Calculated properties

r2SCAN gives a Ga atom (bonded to 5 O; to 4 O without the defect; 2.77 Å from the defect) at interstitial H (charge -1; as a hydroxyl; nearest metals Ga at 2.2 Å, In at 2.5 Å, Zn at 2.6 Å, Ga at 2.7 Å and Ga at 2.8 Å) in amorphous InGaZnO4 generated with a cooling rate of 3 K/ps (remark: such values missed their lab check; a learned potential made the glass; it may ionize in a larger cell; metals trap two of the electrons, and in HSE06 such forms are almost never as stable as charge +1; includes a lasting rearrangement of the glass; the sign means little, as η is near 1) a ⁷¹Ga quadrupolar coupling constant C_Q of 21.1 MHz and a quadrupolar asymmetry of 0.94.